Calculated properties

Q: What does DFT-r2SCAN give for Ta6Ga2CN [Fm-3m]?
A: The magnetic moment is 0.1 μB per atom.

Q: What does DFT-r2SCAN give for LuCoNi2B2 [Cmmm]?
A: The magnetic moment is 0.0 μB per atom.